Simulation summary

- single gas-phase pair of neutral Ca and Pd atoms, lowest-lying state found, central collision (b = 0), energy in the centre-of-mass frame: scalar-relativistic MP2 (remark: not checked against measurements) classical turning point at 1000 eV 0.587 Å, classical turning point at 3000 eV 0.4006 Å
- yttrium-doped wurtzite Al0.67Sc0.33N (8.33% of cation sites), 0 GPa, one Al28Sc16Y4N48 quasirandom supercell, spatially uniform +P to −P switching through P6_3/mmc: GGA-PBEsol half of the polarisation reversal 2P_s along the c-axis 98.6 μC/cm²